Computed values

compound  symmetry  case  functional  remark  result
α-aluminium oxide  R-3c  Mg_Al-N_O, most stable configuration of each charge state  HSE06  the supercell may bias an open shell's anisotropy; not checked against measurements  transition level above the valence band top at a hydrostatic volume change of -1.5% (0/-1) 1.917 eV; transition level above the valence band top at a hydrostatic volume change of +1.5% (0/-1) 1.928 eV; transition level above the valence band top at -2% biaxial strain in the (001) plane (0/-1) 1.921 eV; transition level above the valence band top at +2% biaxial strain in the (001) plane (0/-1) 1.743 eV; transition level above the valence band top at -1% strain under uniaxial stress along [100] in the most favourable orientation (0/-1) 1.920 eV; transition level above the valence band top at +1% strain under uniaxial stress along [100] in the most favourable orientation (0/-1) 1.893 eV
CHCCO* dissociation into CHC* and CO* on Rh(100)  -  -  harmonic transition-state theory on optB88-vdW//rev-vdW-DF2  the same calculation in rev-vdW-DF2 missed its lab check on barriers  log10 of the forward rate constant in s⁻¹ (200 °C) 9.0; log10 of the forward rate constant in s⁻¹ (300 °C) 9.8; log10 of the forward rate constant in s⁻¹ (400 °C) 10.4; log10 of the backward rate constant in s⁻¹ (300 °C, per site at unit coverages) 0.5
isolated slab with 6 metal-atom layers built from bulk ferroelectric Pca21 Hf0.5Zr0.5O2 in the (100) orientation  -  polar axis ∥ c, Hf–Zr alternating planes, 1×2 cell, bare, 2 Sm on Hf and 1 V_O per 51 Å² cell, dopants one cation layer beneath the surface at the lower-vacuum-level face (as found before doping)  PBEsol on r²SCAN+rVV10 geometries  the same calculation in r2SCAN+rVV10 missed its lab check; the doped film is only metastable with the dopants in the middle; includes a rearrangement of a face with the dopants in the middle  segregation energy from the film's middle (negative if favorable) -0.093 eV per Sm
zinc blende Al0.75Sc0.25N with compensating cation and N vacancies on 2.08% and 2.08% of their respective sites  -  zero pressure, one Al35Sc12N47 SQS  HSE06 on r²SCAN+rVV10 geometries  not checked against measurements  energy relative to the wurtzite phase 131.3 meV per formula unit